DFT results

| Formula | System | Functional | Remark | ¹⁷O quadrupole coupling constant (C_Q) [MHz] |
|---|---|---|---|---|
| amorphous InGaZnO_x (In/Ga/Zn molar ratio 2/1/2) | O atom (bonded to 4 In; 3.98 Å from the defect) at interstitial H (charge -1; as a hydroxyl; nearest metals In at 2.6 Å, In at 2.7 Å, Ga at 2.7 Å, In at 2.8 Å and In at 3.0 Å) | LAK on r2SCAN geometries | such values missed their lab check; a learned potential made the glass; it may ionize in a larger cell; metals trap two of the electrons, and in HSE06 such forms are almost never as stable as charge +1; includes a lasting rearrangement of the glass | -2.26 |